Simulation summary

Compound	Symmetry	Case	Theory	Remark	Result
CoGa2	Cmcm	(001) surface, 6.9 Å film	r2SCAN	-	DOS near E$_{F}$ (about ±0.2 eV) 0.647 states/eV per atom
ordered GaTe$_{0.5}$S$_{0.5}$	-	freestanding sheet	HSE06	-	computed width of the largest electronic gap close to E$_{F}$ 1.826 eV; computed gap between the highest occupied and lowest unoccupied levels 1.826 eV
TiMo$_{2}$TaSi$_{4}$	Pmm2, no. 25	-	HISS	-	DOS near E$_{F}$ (about ±0.4 eV) 0.332 states/eV per atom
Ta$_{3}$Mn	P4/mmm, no. 123	substitutional Hf impurity at the Ta site (Hf$_\text{Ta}$) (13-fold site), 1 of 24 replaced	r2SCAN	-	DOS near E$_{F}$ (about ±0.4 eV) 0.684 states/eV per atom
Pd$_{4}$Zn$_{2}$GaSn	P4/mmm, no. 123	neutral Zn vacancy (V$_\text{Zn}$) (14-fold site), periodic cell with 32 atoms	HSE06	-	DOS near E$_{F}$ (about ±0.4 eV) 0.299 states/eV per atom
ordered W$_{0.5}$Mo$_{1.5}$N	P-4m2, no. 115	neutral interstitial N (N$_\text{i}$), relative to the pure elements, supercell of 24 atoms	PBEsol	-	energy of formation -0.60 eV
alpha-calcium fluoride	-	substitutional Nb impurity at the Ca site (Nb$_\text{Ca}$), 7.69% Nb substitution	HSE06	doubtful: the cell's symmetry or starting geometry may have kept it from a lower structure	computed gap between the highest occupied and lowest unoccupied levels 1.644 eV
At (astatine)	Cmce, no. 64	freestanding sheet, 3L	rVV10	-	EA 5.20 eV
InAlNSb	P3m1	neutral Sb-on-In antisite (3-fold site), 32-atom cell	revTPSS	-	DOS near E$_{F}$ (about ±0.4 eV) 0.194 states/eV per atom
BaBi$_{3}$	Pm-3m, no. 221	(311) surface plane, 7.6 Å thick layer	HSE06	-	computed energy band gap 0.00 eV
ordered In$_{0.8}$Ga$_{0.2}$Te	Immm, no. 71	(100) surface plane, 8.6 Å thick layer	r2SCAN	-	surface energy 0.32 J/m2
ScBiSe$_{3}$	P2$_{1}$/m, no. 11	(100) surface plane, 13.0 Å thick layer	BEEF-vdW	doubtful: it includes the strain energy of another functional's geometry	surface energy 0.54 J/m2
TaTi3Si2Ge2	Pmm2	-	vdW-DF3-opt2	-	DOS near E$_{F}$ (about ±0.4 eV) 0.578 states/eV per atom
PtNiCu$_{3}$	C2, no. 5	substitutional Pd impurity at the Ni site (Pd$_\text{Ni}$), 1 of 7 replaced	HSE06	doubtful: it includes the strain energy of another functional's geometry	substitution energy E$_{sub}$ -0.76 eV
ZrIrCo$_{4}$	F-43m, no. 216	substitutional Rh impurity at the Co site (Rh$_\text{Co}$), 1 of 16 replaced	optB88-vdW	doubtful: it includes the strain energy of another functional's geometry	substitution energy E$_{sub}$ 0.19 eV
Hf5ZrSn2Ge	Amm2	-	SevenNet-0 (machine-learned potential)	-	transverse elastic wave velocity in the polycrystal 1.413 km/s; Debye temperature from elastic constants 171.2 K
BaGa2B2O7	R32	-	r2SCAN	-	ΔE$_{f}$ -2.54 eV per atom
Al$_{7}$P$_{5}$As$_{2}$	R3m, no. 160	neutral As vacancy (V$_\text{As}$) (site 2 of 2), periodic cell with 56 atoms	r2SCAN+D4	doubtful: the moment doesn't fit the electron count, so bands are partly filled on this k-mesh	total magnetic moment per cell 0.778 μ_B; largest single-site spin moment (m$_{max}$) 0.056 μ_B
Ba2ZrTiO6	Fm-3m	Nb substituting for Zr, 1 in 4	HSE06	doubtful: it includes the strain energy of another functional's geometry	substitution energy E$_{sub}$ 2.69 eV
Ti2Ag	I4/mmm	Bi substituting for Ag, 1 in 9	r2SCAN+SOC	-	DOS near E$_{F}$ (about ±0.4 eV) 0.834 states/eV per atom
AlB$_{6}$N$_{7}$	C2, no. 5	neutral N vacancy (V$_\text{N}$) (site 3 of 4), relative to the pure elements, supercell of 56 atoms	HSE06	-	energy of formation 7.62 eV
Sc$_{2}$HfIn$_{3}$	P4/mmm, no. 123	(110) surface plane, 4.5 Å thick layer	MACE-MPA-0 (machine-learned potential)	-	surface energy 1.01 J/m2
ZrNb$_{2}$MoS$_{8}$	P3m1, no. 156	neutral S vacancy (V$_\text{S}$) (site 6 of 8), relative to the pure elements, supercell of 36 atoms	LDA	doubtful: it includes the strain energy of another functional's geometry	energy of formation 3.44 eV
Ag$_{2}$Ga$_{2}$S$_{3}$O	C2, no. 5	-	SevenNet-l3i5 (machine-learned potential)	-	isotropic shear modulus μ (Hill approximation) 16.27 GPa; E$_{VRH}$ 44.63 GPa; ω$_{max}$(Γ) of the simulation cell 587.1 cm-1; ΔH$_{mix}$ relative to AgGaS$_{2}$ (I-42d) and AgGaO$_{2}$ (I-42d) 31.03 meV per atom; ν$_{H}$ 0.372; aggregate compressional wave velocity V$_{P}$ 4.043 km/s